Calculated properties

Q: What does r2SCAN meta-GGA give for FePt2 (Immm)?
A: The D_calc is 17.05 g/cm^3, the E_coh per atom is 5.62 eV atom⁻¹ and the DOS at EF is 0.57 per eV per atom.

Q: What does r2SCAN+rVV10 give for rhombohedral Nb₂Se₄Tl₃ (R3m)?
A: The D_calc is 8.52 g/cm^3, the E_compound − E_competing phases is 22 meV/atom, the E_coh per atom is 4.24 eV atom⁻¹ and the DOS at EF is 0.26 per eV per atom.

Q: What does r2SCAN+rVV10 give for cubic Br₃Ta (Pm3̄m)?
A: The D_calc is 5.42 g/cm^3, the E_compound − E_competing phases is 43 meV/atom and the E_coh per atom is 4.19 eV atom⁻¹.

Task: estimate the r2SCAN meta-GGA result for GaP.
Answer: D_calc 4.12 g/cm^3 and E_coh per atom 3.64 eV atom⁻¹
In the lab, GaP (F-43m) shows a density of 4.13 g/cm³ (zincblende, 300 K) and a cohesive energy of 711 kJ/mol.

Q: What does r2SCAN meta-GGA give for Ca2PbSnSi2O10 (P21/c)?
A: The D_calc is 5.12 g/cm^3, the E_compound − E_competing phases is 14 meV/atom and the E_coh per atom is 5.57 eV atom⁻¹.

Task: estimate the r2SCAN meta-GGA result for rhombohedral AlB₆O₁₈Sr₆Y (R3̄).
Answer: D_calc 4.25 g/cm^3, E_compound − E_competing phases -20 meV/atom and E_coh per atom 6.49 eV atom⁻¹

Task: estimate the r2SCAN+U result for NaMn2FeO6 (C2/m).
Answer: D_calc 3.85 g/cm^3 and E_compound − E_competing phases 17 meV/atom

Q: What does r2SCAN+rVV10 give for LiGeO2F (Pnma)?
A: The D_calc is 4.96 g/cm^3, the E_compound − E_competing phases is 43 meV/atom and the E_coh per atom is 4.83 eV atom⁻¹.

Task: estimate the r2SCAN meta-GGA result for tetragonal BeN₂Si (P4₁2₁2).
Answer: D_calc 3.13 g/cm^3, E_compound − E_competing phases 26 meV/atom and E_coh per atom 5.88 eV atom⁻¹
Experimentally, BeN2Si (wurtzite, P63mc) has a density of 3.12 g/cm³ (pycnometric).

Q: What does r2SCAN meta-GGA give for Pt3Ge2 (Pnma)?
A: The D_calc is 14.13 g/cm^3, the E_compound − E_competing phases is 157 meV/atom, the E_coh per atom is 5.25 eV atom⁻¹ and the DOS at EF is 0.38 per eV per atom.

Q: What does r2SCAN meta-GGA give for triclinic Ir₅La₁₂O₃₆U (P1̄)?
A: The D_calc is 7.03 g/cm^3, the E_compound − E_competing phases is 31 meV/atom and the E_coh per atom is 6.17 eV atom⁻¹.

Task: estimate the r2SCAN meta-GGA result for monoclinic Ag₁₅Al₁₅Hg₂O₃₂ (C2/m).
Answer: D_calc 6.74 g/cm^3, E_compound − E_competing phases 52 meV/atom and E_coh per atom 4.96 eV atom⁻¹

Q: What does r2SCAN meta-GGA give for monoclinic ordered Rb₁.₅Li₀.₅O (C2/m)?
A: The D_calc is 3.80 g/cm^3, the E_compound − E_competing phases is 39 meV/atom and the E_coh per atom is 2.84 eV atom⁻¹.

Task: estimate the r2SCAN meta-GGA result for orthorhombic Ga₈Pd₃Tb₃ (Cmcm).
Answer: D_calc 8.80 g/cm^3, E_compound − E_competing phases 25 meV/atom and DOS at EF 0.27 per eV per atom

Q: What does r2SCAN meta-GGA give for TlUO3 (Pm-3m)?
A: The D_calc is 10.04 g/cm^3, the E_compound − E_competing phases is -59 meV/atom and the E_coh per atom is 5.98 eV atom⁻¹.

Q: What does r2SCAN meta-GGA give for tetragonal AsCuGa₂Se₂ (I4̄m2)?
A: The D_calc is 5.45 g/cm^3, the E_compound − E_competing phases is 12 meV/atom and the E_coh per atom is 3.44 eV atom⁻¹.

Q: What does r2SCAN meta-GGA give for hexagonal InNSc₂ (P6₃/mmc)?
A: The D_calc is 5.30 g/cm^3, the E_compound − E_competing phases is 40 meV/atom, the E_coh per atom is 5.14 eV atom⁻¹ and the DOS at EF is 0.54 per eV per atom.

Q: What does r2SCAN meta-GGA give for NaZr2N3 (P-3m1)?
A: The D_calc is 5.30 g/cm^3, the E_compound − E_competing phases is -115 meV/atom and the E_coh per atom is 6.07 eV atom⁻¹.

Q: What does r2SCAN+rVV10 give for hexagonal Au₃Ga₃RbZr₂ (P6̄m2)?
A: The D_calc is 8.98 g/cm^3, the E_compound − E_competing phases is 28 meV/atom, the E_coh per atom is 4.21 eV atom⁻¹ and the DOS at EF is 0.54 per eV per atom.

Task: estimate the DFT-LDA result for monoclinic Cu₄Ni₂Sn₅ (C2/c).
Answer: D_calc 8.96 g/cm^3, E_compound − E_competing phases 10 meV/atom and DOS at EF 0.33 per eV per atom

Q: What does r2SCAN meta-GGA give for tetragonal Hf₅Hg₃Re₃ (P4/nmm)?
A: The D_calc is 16.11 g/cm^3, the E_compound − E_competing phases is 32 meV/atom, the E_coh per atom is 5.36 eV atom⁻¹ and the DOS at EF is 0.45 per eV per atom.

Q: What does r2SCAN meta-GGA give for NaHoCd2O4 (Cmmm)?
A: The D_calc is 7.50 g/cm^3 and the E_compound − E_competing phases is 15 meV/atom.

Q: What does r2SCAN meta-GGA give for tetragonal FePd₂Sc (I4/mmm)?
A: The D_calc is 8.25 g/cm^3, the E_compound − E_competing phases is 203 meV/atom, the E_coh per atom is 4.70 eV atom⁻¹ and the DOS at EF is 0.53 per eV per atom.

Task: estimate the r2SCAN meta-GGA result for KGaTi3O8 (P2/m).
Answer: D_calc 4.20 g/cm^3, E_compound − E_competing phases 28 meV/atom and E_coh per atom 6.07 eV atom⁻¹